At the HSE level, Rb2Ni(SO4)2·6H2O Tutton salt shows a computed minimum direct band gap of 6.53 eV.

At the HSE level, SrYCuTeS2 [Cmcm] shows a computed minimum direct band gap of 1.50 eV, a computed E_gap with SO coupling of 1.42 eV and a computed smallest same-k valence-to-conduction gap with SOC of 1.43 eV.

According to HSE, CsMnInCl6 [P312] has a computed minimum direct band gap of 4.33 eV.

According to HSE, CuNbS2 [P63/mmc] has a computed minimum direct band gap of 1.37 eV and a computed E_gap with SO coupling of 0.44 eV.

At the HSE level, SrY2Si3O10 [P21/m] shows a computed minimum direct band gap of 6.57 eV and a computed E_gap with SO coupling of 6.45 eV.

According to HSE, HgBeS2 [Cm] has a computed minimum direct band gap of 2.07 eV, a computed E_gap with SO coupling of 2.07 eV and a computed smallest same-k valence-to-conduction gap with SOC of 2.07 eV.

At the HSE level, CsBaSb [P63/mmc] shows a computed minimum direct band gap of 1.21 eV, a computed E_gap with SO coupling of 0.95 eV and a computed smallest same-k valence-to-conduction gap with SOC of 1.15 eV.

According to HSE, Al2S2BrCl [Cm] has a computed minimum direct band gap of 4.42 eV and a computed E_gap with SO coupling of 4.36 eV.

At the HSE level, Rb3ScAs2 [Ibam] shows a computed minimum direct band gap of 1.27 eV and a computed E_gap with SO coupling of 1.26 eV.

At the HSE level, HgInPSe [R3m] shows a computed minimum direct band gap of 0.64 eV, a computed E_gap with SO coupling of 0.54 eV and a computed smallest same-k valence-to-conduction gap with SOC of 0.54 eV.

At the HSE level, Sr2V2O7 [P-1] shows a computed minimum direct band gap of 4.55 eV and a computed E_gap with SO coupling of 4.52 eV.

According to r²SCAN, YSeF [P63/mmc] has a computed minimum direct band gap of 3.05 eV.

According to HSE, PbTcO4F [C2/m] has a computed minimum direct band gap of 3.51 eV, a computed E_gap with SO coupling of 3.28 eV and a computed smallest same-k valence-to-conduction gap with SOC of 3.48 eV.

At the HSE level, YScPt2Sb2 [Pm] shows a computed minimum direct band gap of 0.86 eV, a computed E_gap with SO coupling of 0.69 eV and a computed smallest same-k valence-to-conduction gap with SOC of 0.69 eV.

According to HSE, BaCuO2 [R-3m] has a computed minimum direct band gap of 2.12 eV.

At the HSE level, C12H22Er2O23 [P1] (remark: 4f levels left out) shows a computed minimum direct band gap of 6.41 eV.

According to HSE, C8H5CoKO5 [C2/c] has a computed minimum direct band gap of 3.34 eV.

According to r2SCAN+rVV10, SrAc2S4 [I-42d] has a computed minimum direct band gap of 2.93 eV and a computed E_gap with SO coupling of 2.82 eV.

At the r2SCAN+rVV10 level, Tl3CmBr6 [P21/c] shows a computed minimum direct band gap of 3.29 eV.

According to HSE, C24H35I2NO5 [P1] has a computed minimum direct band gap of 4.44 eV, a computed E_gap with SO coupling of 4.19 eV and a computed smallest same-k valence-to-conduction gap with SOC of 4.19 eV.

According to r²SCAN, Ca2Ag3RuO6 [C2/m] has a computed minimum direct band gap of 0.86 eV.

According to HSE, C3H10CdCl3N [Pnma] has a computed minimum direct band gap of 5.77 eV and a computed E_gap with SO coupling of 5.76 eV.

According to HSE, NaNpW2O8 [I-4] has a computed minimum direct band gap of 2.47 eV.

At the HSE level, C9H6OS [Pc] shows a computed minimum direct band gap of 3.53 eV and a computed E_gap with SO coupling of 3.53 eV.

At the HSE level, BaC2 [C2/c] shows a computed minimum direct band gap of 3.35 eV and a computed E_gap with SO coupling of 3.25 eV.

According to HSE, CsRe3O6F10 [P-1] has a computed minimum direct band gap of 4.98 eV, a computed E_gap with SO coupling of 4.87 eV and a computed smallest same-k valence-to-conduction gap with SOC of 4.88 eV.

At the HSE level, HgGeAsBr [P3m1] shows a computed minimum direct band gap of 2.05 eV, a computed E_gap with SO coupling of 1.74 eV and a computed smallest same-k valence-to-conduction gap with SOC of 1.94 eV.

At the HSE level, BaMo(AsO4)2 [P-3] shows a computed minimum direct band gap of 2.21 eV.

At the HSE level, RbK2GeF8 [P2/m] shows a computed minimum direct band gap of 4.56 eV.

According to HSE, Ag2BeSiTe4 [I-4] has a computed minimum direct band gap of 1.86 eV, a computed E_gap with SO coupling of 1.50 eV and a computed smallest same-k valence-to-conduction gap with SOC of 1.66 eV.

According to r2SCAN+rVV10, InGa2UCl8 [P2/m] has a computed minimum direct band gap of 0.97 eV and a computed E_gap with SO coupling of 0.81 eV.

At the HSE level, Pd(SO4)2 [C2/m] shows a computed minimum direct band gap of 3.13 eV and a computed E_gap with SO coupling of 2.82 eV.